{"compound": "amorphous In-Ga oxide (In:Ga = 3:1)", "system": "Ga atom (bonded to 4 O; 2.89 Å from the defect) at an O vacancy holding two H (charge 0; as two H on metals; the missing O was bonded to 1 In and 2 Ga; nearest metals Ga at 1.8 Å, In at 2.2 Å, Ga at 2.5 Å, Ga at 2.9 Å and Ga at 3.5 Å)", "method": "LAK on r²SCAN geometries", "remark": "such values missed their lab check; a learned potential made the glass", "⁷¹Ga quadrupolar coupling constant C_Q [MHz]": 11.1}
{"compound": "low-density amorphous structure of InGaZnO4 at 4.75 grams per cubic centimetre", "system": "Ga atom (bonded to 4 O; 1.93 Å from the defect) at an O vacancy holding one H (charge +1; as H on metal; the missing O was bonded to 2 In and 1 Ga; nearest metals Ga at 1.9 Å, In at 2.4 Å, In at 2.9 Å, Zn at 3.3 Å and Zn at 4.0 Å)", "method": "LAK on r²SCAN geometries", "remark": "such values missed their lab check; a learned potential made the glass", "⁷¹Ga quadrupolar coupling constant C_Q [MHz]": 20.6}
{"compound": "amorphous indium gallium zinc oxide with an atomic ratio of In:Ga:Zn = 10:1:1", "system": "Ga atom (bonded to 5 O at 1.87 to 2.06 Å), quenched, defect-free, sample ID 3", "method": "r²SCAN with semicore states", "remark": "such values missed their lab check; a learned potential made the glass", "⁷¹Ga quadrupolar coupling constant C_Q [MHz]": 9.7}
{"compound": "amorphous indium gallium zinc oxide with an atomic ratio of In:Ga:Zn = 2:1:1", "system": "Ga atom (bonded to 4 O; 3.83 Å from the defect) at an O vacancy holding one H (charge +1; as H on metal; the missing O was bonded to 2 In and 2 Zn; nearest metals Zn at 2.0 Å, In at 2.2 Å, In at 2.2 Å, Zn at 2.5 Å and Zn at 3.5 Å)", "method": "DFT-r2SCAN", "remark": "such values missed their lab check; a learned potential made the glass", "⁷¹Ga quadrupolar coupling constant C_Q [MHz]": -19.7, "EFG asymmetry parameter η": 0.87}
{"compound": "amorphous indium-gallium oxide (1:2 In:Ga)", "system": "Ga atom (neighbours O at 1.86, 1.86, 1.87 and 1.98 Å; H at 1.81 Å; nearest metal In at 2.97 Å; 1.81 Å from the defect) at interstitial H (charge -1; as H on metal; nearest metals Ga at 1.8 Å, In at 1.9 Å, In at 2.7 Å, Ga at 2.9 Å and Ga at 3.4 Å)", "method": "DFT-r2SCAN", "remark": "such values missed their lab check; a learned potential made the glass; usually not the lowest form at this charge", "⁷¹Ga quadrupolar coupling constant C_Q [MHz]": -10.1, "EFG asymmetry parameter η": 0.77}
{"compound": "amorphous gallium-zinc oxide (2:1 Ga:Zn)", "system": "Ga atom (bonded to 4 O at 1.82 to 1.89 Å), quenched, defect-free, sample ID 2", "method": "r²SCAN with semicore states", "remark": "such values missed their lab check; a learned potential made the glass", "⁷¹Ga quadrupolar coupling constant C_Q [MHz]": 20.9}
{"compound": "amorphous gallium-zinc oxide (1:1 Ga:Zn)", "system": "Ga atom (bonded to 4 O; 3.56 Å from the defect) at interstitial H (charge -1; as H on metal; nearest metals Ga at 1.6 Å, Ga at 2.2 Å, Ga at 3.0 Å, Zn at 3.1 Å and Zn at 3.3 Å)", "method": "LAK on r²SCAN geometries", "remark": "such values missed their lab check; a learned potential made the glass; usually not the lowest form at this charge", "⁷¹Ga quadrupolar coupling constant C_Q [MHz]": 12.7}
{"compound": "amorphous indium gallium zinc oxide with an atomic ratio of In:Ga:Zn = 1:3:2", "system": "Ga atom (bonded to 5 O; 3.36 Å from the defect) at interstitial H (charge -1; as H on metal; nearest metals In at 1.8 Å, Ga at 2.7 Å, Ga at 2.7 Å, Zn at 2.8 Å and Zn at 2.9 Å)", "method": "DFT-r2SCAN", "remark": "such values missed their lab check; a learned potential made the glass; usually not the lowest form at this charge", "⁷¹Ga quadrupolar coupling constant C_Q [MHz]": 7.3, "EFG asymmetry parameter η": 0.48}
{"compound": "amorphous gallium-zinc oxide (1:5 Ga:Zn)", "system": "Ga atom (bonded to 4 O; 3.73 Å from the defect) at an O vacancy holding one H (charge -1; as H on metal; the missing O was bonded to 4 Zn; nearest metals Zn at 1.4 Å, Zn at 1.6 Å, Zn at 1.8 Å, Zn at 2.2 Å and Zn at 3.6 Å)", "method": "HSE06 on r²SCAN geometries", "remark": "such values missed their lab check; a learned potential made the glass; metals trap two of the electrons, and in HSE06 such forms are almost never as stable as charge +1", "⁷¹Ga quadrupolar coupling constant C_Q [MHz]": 12.0}
{"compound": "amorphous gallium-zinc oxide (5:1 Ga:Zn)", "system": "Ga atom (bonded to 4 O; 3.48 Å from the defect) at interstitial H (charge -1; as H on metal; nearest metals Ga at 1.5 Å, Ga at 1.8 Å, Ga at 3.0 Å, Ga at 3.1 Å and Ga at 3.2 Å)", "method": "HSE06 on r²SCAN geometries", "remark": "such values missed their lab check; a learned potential made the glass; usually not the lowest form at this charge", "⁷¹Ga quadrupolar coupling constant C_Q [MHz]": 14.1}
{"compound": "amorphous indium gallium zinc oxide with an atomic ratio of In:Ga:Zn = 2:2:1", "system": "Ga atom (bonded to 4 O at 1.83 to 1.94 Å), quenched, defect-free, sample ID 7", "method": "HSE06 on r²SCAN geometries", "remark": "such values missed their lab check; a learned potential made the glass", "⁷¹Ga quadrupolar coupling constant C_Q [MHz]": 20.6}
{"compound": "amorphous indium gallium zinc oxide with an atomic ratio of In:Ga:Zn = 1:3:6", "system": "Ga atom (bonded to 4 O; to 5 O without the defect; 2.40 Å from the defect) at an O vacancy holding one H (charge -1; as H on metal; the missing O was bonded to 2 Ga and 1 Zn; nearest metals Ga at 1.8 Å, Zn at 2.0 Å, Ga at 2.4 Å, Zn at 2.5 Å and Zn at 3.1 Å)", "method": "LAK on r²SCAN geometries", "remark": "such values missed their lab check; a learned potential made the glass; it may ionize in a larger cell; metals trap two of the electrons, and in HSE06 such forms are almost never as stable as charge +1", "⁷¹Ga quadrupolar coupling constant C_Q [MHz]": 24.7}
{"compound": "amorphous Ga2O3", "system": "Ga atom (bonded to 5 O at 1.87 to 2.06 Å), defect-free, quenched sample 1", "method": "DFT-r2SCAN", "remark": "such values missed their lab check; a learned potential made the glass", "⁷¹Ga quadrupolar coupling constant C_Q [MHz]": -11.0, "EFG asymmetry parameter η": 0.83}
{"compound": "amorphous indium-gallium oxide (1:1 In:Ga)", "system": "Ga atom (bonded to 4 O; 2.92 Å from the defect) at interstitial H (charge -1; as a hydroxyl; nearest metals Ga at 2.4 Å, In at 2.6 Å, Ga at 2.9 Å, Ga at 3.0 Å and Ga at 3.1 Å)", "method": "HSE06 on r²SCAN geometries", "remark": "such values missed their lab check; a learned potential made the glass; metals trap two of the electrons, and in HSE06 such forms are almost never as stable as charge +1; includes a lasting rearrangement of the glass", "⁷¹Ga quadrupolar coupling constant C_Q [MHz]": 17.9}
{"compound": "amorphous In-Ga-Zn oxide (In:Ga:Zn = 2:1:3)", "system": "Ga atom (with a share of the trapped electrons; neighbours O at 1.80, 1.88 and 1.91 Å; nearest metal In at 2.87 Å; 1.67 Å from the defect) at an O vacancy (charge 0; the missing O was bonded to 2 In, 1 Ga and 1 Zn; nearest metals Ga at 1.7 Å, In at 2.1 Å, In at 2.4 Å, Zn at 2.7 Å and Zn at 2.9 Å)", "method": "HSE06 on r²SCAN geometries", "remark": "such values missed their lab check; a learned potential made the glass; it may ionize in a larger cell", "⁷¹Ga quadrupolar coupling constant C_Q [MHz]": -14.8, "EFG asymmetry parameter η": 0.34}
{"compound": "amorphous indium gallium zinc oxide with an atomic ratio of In:Ga:Zn = 4:2:3", "system": "Ga atom (neighbours O at 1.81, 1.84, 1.85 and 1.93 Å; nearest metal Ga at 3.15 Å; 3.72 Å from the defect) at interstitial H (charge +1; as a hydroxyl; nearest metals Ga at 2.3 Å, Zn at 2.4 Å, Ga at 2.8 Å, In at 3.1 Å and Zn at 3.2 Å)", "method": "DFT-r2SCAN", "remark": "such values missed their lab check; a learned potential made the glass", "⁷¹Ga quadrupolar coupling constant C_Q [MHz]": -19.0, "EFG asymmetry parameter η": 0.85}
{"compound": "amorphous indium gallium zinc oxide with an atomic ratio of In:Ga:Zn = 1:1:2", "system": "Ga atom (with a share of the trapped electrons; neighbours O at 1.88, 1.92 and 1.92 Å; nearest metal Ga at 2.56 Å; 1.55 Å from the defect) at an O vacancy (charge 0; the missing O was bonded to 1 In and 2 Ga; nearest metals Ga at 1.5 Å, Ga at 1.6 Å, In at 2.3 Å, Zn at 3.1 Å and Ga at 3.4 Å)", "method": "LAK on r²SCAN geometries", "remark": "such values missed their lab check; a learned potential made the glass", "⁷¹Ga quadrupolar coupling constant C_Q [MHz]": -19.3, "EFG asymmetry parameter η": 0.52}
{"compound": "amorphous In-Ga-Zn oxide (In:Ga:Zn = 4:1:1)", "system": "Ga atom (neighbours O at 1.89, 1.96, 1.96 and 1.99 Å; H at 1.62 Å; nearest metal In at 3.21 Å; 1.62 Å from the defect) at an O vacancy holding two H (charge 0; as two H on metals; the missing O was bonded to 3 In and 1 Ga; nearest metals In at 2.2 Å, In at 2.2 Å, In at 2.2 Å, Ga at 2.3 Å and In at 3.1 Å)", "method": "DFT-r2SCAN", "remark": "such values missed their lab check; a learned potential made the glass", "⁷¹Ga quadrupolar coupling constant C_Q [MHz]": -20.1, "EFG asymmetry parameter η": 0.29}
{"compound": "amorphous indium gallium zinc oxide with an atomic ratio of In:Ga:Zn = 1:4:1", "system": "Ga atom (bonded to 5 O; 3.71 Å from the defect) at an O vacancy holding one H (charge +1; as H on metal; the missing O was bonded to 1 In and 2 Ga; nearest metals Ga at 1.9 Å, In at 2.5 Å, Ga at 2.9 Å, Ga at 2.9 Å and Ga at 3.3 Å)", "method": "DFT-r2SCAN", "remark": "such values missed their lab check; a learned potential made the glass; the sign means little, as η is near 1", "⁷¹Ga quadrupolar coupling constant C_Q [MHz]": 13.6, "EFG asymmetry parameter η": 0.92}
{"compound": "amorphous In-Ga-Zn oxide (In:Ga:Zn = 2:3:1)", "system": "Ga atom (bonded to 5 O; 3.50 Å from the defect) (the higher in coupling of 2 such) at an O vacancy (charge 0; the missing O was bonded to 1 In and 2 Ga; nearest metals Ga at 1.5 Å, Ga at 1.5 Å, In at 2.3 Å, Ga at 2.7 Å and Ga at 3.5 Å)", "method": "DFT-r2SCAN", "remark": "such values missed their lab check; a learned potential made the glass", "⁷¹Ga quadrupolar coupling constant C_Q [MHz]": -11.2, "EFG asymmetry parameter η": 0.64}
{"compound": "amorphous In-Ga-Zn oxide (In:Ga:Zn = 3:1:1)", "system": "Ga atom (bonded to 4 O; 3.07 Å from the defect) at interstitial H (charge -1; as H on metal; nearest metals Ga at 1.6 Å, Ga at 2.1 Å, Ga at 3.1 Å, In at 3.2 Å and In at 3.2 Å)", "method": "DFT-r2SCAN", "remark": "such values missed their lab check; a learned potential made the glass; usually not the lowest form at this charge", "⁷¹Ga quadrupolar coupling constant C_Q [MHz]": -26.0, "EFG asymmetry parameter η": 0.63}
{"compound": "amorphous indium gallium zinc oxide with an atomic ratio of In:Ga:Zn = 1:2:1", "system": "Ga atom (bonded to 4 O; to 5 O without the defect; 3.21 Å from the defect) at interstitial H (charge +1; as a hydroxyl; nearest metals Zn at 2.4 Å, Ga at 2.4 Å, In at 2.4 Å, Ga at 2.8 Å and In at 2.8 Å)", "method": "LAK on r²SCAN geometries", "remark": "such values missed their lab check; a learned potential made the glass", "⁷¹Ga quadrupolar coupling constant C_Q [MHz]": 25.1}
{"compound": "amorphous indium gallium zinc oxide with an atomic ratio of In:Ga:Zn = 2:1:2", "system": "Ga atom (bonded to 4 O; 2.34 Å from the defect) at an O vacancy (charge +2; the missing O was bonded to 2 Ga and 1 Zn; nearest metals Zn at 2.1 Å, Ga at 2.3 Å, Ga at 2.8 Å, Zn at 3.1 Å and In at 3.1 Å)", "method": "HSE06 on r²SCAN geometries", "remark": "such values missed their lab check; a learned potential made the glass", "⁷¹Ga quadrupolar coupling constant C_Q [MHz]": 21.9}